Crystal; Symmetry; Method; Remark; Unit-cell parameter a [Å]; Unit-cell parameter b [Å]; Unit-cell edge length c [Å]; β angle [degrees]
Cs2ZnGe3S8; P21/c, no. 14; HSE06; it relaxed far from the starting structure; 7.343; 17.077; 15.766; 120.83